First-principles data

According to DFT (r2SCAN), Sc8P3Te4Se [R-3m] has a permittivity at 633 nm (ε1) of 4.6 and a permittivity at 633 nm (ε2) of 9.2.
At the r2SCAN+rVV10 level, GdK3At6 [C2] shows a volume of 49.0 Å³/atom.
According to DFT (r2SCAN), Rh6Zn5Ga [Cmmm] has a mean Bader basin volume (Rh) of 16.2 Å³, a mean Bader basin volume (Zn) of 10.4 Å³ and a mean Bader basin volume (Ga) of 10.7 Å³.
At the hybrid DFT (HSE06) level, Fe2La2O7 [Fd-3m] shows a sizes of the largest moments within atomic spheres (Fe) of 3.71 μB.
At the hybrid DFT (HSE06) level, NiB2F8 [C2/c] shows a sizes of the largest moments within atomic spheres (Ni) of 1.77 μB.
According to r2SCAN+U, cesium manganate (Cs2MnO4) [Pnma] has an electron effective mass of 6.40 m_e.
At the DFT (r2SCAN) level, BaMg2P2O8 [R-3] shows a field gradient Vzz (Ba) of 11.3 ×10²¹ V/m², a field gradient's asymmetry (Ba) of 0.00, a quadrupole coupling size (Ba) of 64.4 MHz, a highest NQR line (Ba) of 32.2 MHz, a field gradient Vzz (Mg) of -0.24 ×10²¹ V/m² and a field gradient's asymmetry (Mg) of 0.00.
According to DFT (r2SCAN), GaIrRuFe [F-43m] has a sizes of spin moments (with spin-orbit coupling, Fe) of 3.30 μB, a sizes of spin moments (with spin-orbit coupling, Ru) of 0.57 μB, a sizes of spin moments (with spin-orbit coupling, Ir) of 0.38 μB and a net spin moment (with spin-orbit coupling) of 4.18 μB per formula unit.
According to DFT (r2SCAN), IrSrSi [Cmce] has a colour CIELAB (L*) of 70, a colour CIELAB (a*) of 3, a colour CIELAB (b*) of 6 and a colour CIELAB (C*) of 7.
According to DFT (r2SCAN), Ga3Ir4Cr [P4/mmm] has a sizes of spin moments (with spin-orbit coupling, Cr) of 2.82 μB.
At the r2SCAN shifted to the HSE06 gap level, IrYb6O12 [R-3] shows a refractive index at 589 nm (across c) of 3.24 and a refractive index at 589 nm (along c) of 2.94.
At the DFT (r2SCAN) level, GaZn4Ir [C2/c] shows a states at Fermi level with spin-orbit coupling of 0.15 per eV per atom.